Calculated properties

Task: estimate the DFT-r2SCAN result for RuPdAl₂ intermetallic [P4/mmm].
Answer: average volume per atom 13.5 Å³ per atom

Task: estimate the r2SCAN+D4 result for GeSi2As [P-3m1].
Answer: formation energy with respect to competing phases 49 meV/atom